Computed values

| Compound | Space group | Case | Theory | Remark | Result |
|---|---|---|---|---|---|
| α-Al2O3 | - | Ca_Al–Cu_i pair, charge +2, spin 1, about C1 symmetry, nucleus: O with 1 Cu at 1.92 Å and 4 Al at 1.93 to 2.13 Å, 1.92 Å from the atom with the most spin | r2SCAN on HSE06 geometries | in a test radical the isotropic part was over 25% off the all-electron value | isotropic ¹⁷O hyperfine coupling a -21.7 MHz; axial ¹⁷O hyperfine coupling b (A∥ = a + 2b) -14.6 MHz |
| HfZrO4 | Pc | Al on Hf's site next to F on O's site, polar orthorhombic phase, Hf and Zr in alternate (001) planes, charge +1, spin 1/2, on the O site with 2 Hf and 1 Zr at a mean 2.11 Å, about C1 symmetry, nucleus: O with 2 Zr at 2.04 to 2.16 Å and 1 Hf at 2.05 Å, 2.7 Å from the atom with the most spin | r2SCAN on HSE06 geometries | a lower, rearranged state exists; in a test radical the isotropic part was over 25% off the all-electron value | isotropic ¹⁷O hyperfine coupling a -14.5 MHz; axial ¹⁷O hyperfine coupling b (A∥ = a + 2b) -8.76 MHz |
| monoclinic HfO2 | P21/c, no. 14 | Rh_Hf, charge +1, spin 1, about C1 symmetry, nucleus: O with 1 Rh at 1.84 Å and 2 Hf at 2.31 to 2.33 Å, 1.84 Å from the atom with the most spin | hybrid DFT (HSE06) | - | isotropic ¹⁷O hyperfine coupling a -18.1 MHz; axial ¹⁷O hyperfine coupling b (A∥ = a + 2b) -22.3 MHz; net spin on the atom (in its Voronoi cell) 0.450 electrons; net s spin on the atom (in its PAW sphere) 0.007 electrons; net p spin on the atom (in its PAW sphere) 0.369 electrons |
| monoclinic ZrO2 | - | Mg_Zr–Ta_Zr pair, charge -2, spin 1/2, about C1 symmetry, nucleus: O with 3 Zr at 2.13 to 2.27 Å and 1 Ta at 2.19 Å, 2.19 Å from the atom with the most spin | PBEsol on HSE06 geometries | - | isotropic ¹⁷O hyperfine coupling a 1.18 MHz; axial ¹⁷O hyperfine coupling b (A∥ = a + 2b) -3.43 MHz; quadrupole coupling eQVzz/h of ¹⁷O -1.18 MHz; net spin on the atom (in its Voronoi cell) 0.038 electrons |